Simulation summary

(101)-oriented alpha-cristobalite SiO$_{2}$ with 4.9 Q3 Si-OH surface sites per nm², band of the symmetric C-H stretch of CH3 bonded to N (5 modes per cell) at the reacting site after the step La-O-H* + Hf(NMe2)4 → La-O-Hf(NMe2)3* + HNMe2 (earlier: LaCp3 binds at O-H and loses Cp as CpH, then H2O replaces the grafted group's Cp with OH, releasing CpH (twice)), 1.6 nm² supercell by rev-vdW-DF2 (remark: other bonds also changed, which the equation doesn't show; the product may have lower forms) => mean length of the stretching bonds 1.110 Å
β-Si3N4(0001) with 6.0 NH2 and 6.0 NH per nm², band of the free N-H stretch of hydrogen-bonded NH2 bonded to Si (the higher in wavenumber of 2 such; one mode per cell) at the reacting site before the step N-H* + N-Hf(NH2)3* → (N)2Hf(NH2)2* + NH3 (earlier: HfCl4 binds at N-H and loses Cl as HCl, then NH3 replaces the grafted group's Cl with NH2, releasing HCl (three times)), 1.5 nm² cell by rev-vdW-DF2 => mean length of the stretching bonds 1.022 Å
otherwise H-terminated Si(110), band of the Si-H stretch of SiH bonded to three Si (2 modes per cell) beside the reacting site before the step SiH2Cl2(g) → SiHCl2* + H* (at two bonded surface atoms (bare Si and bare Si)), 1.3 nm² supercell by r2SCAN+rVV10 => mean length of the stretching bonds 1.496 Å, Cartesian force constant between the bond's two atoms (along the bond) 15.7 eV/Å²